Calculations on a neutral Se vacancy (4-fold site) in a sheet of AgBSe2 (supercell of 32 atoms) with HSE06 hybrid DFT yield a computed largest energy gap near the Fermi level of 1.819 eV and a computed E_gap (HOMO-LUMO) of 1.819 eV.